When an ultrathin sheet of WTaSe4 is calculated with PBEsol, the heat of formation is -0.67 eV/atom.
When ZnHgS2 (P-4m2) is calculated with PBE (remark: doubtful: it includes the strain energy of another functional's geometry), the heat of formation is -0.45 eV/atom.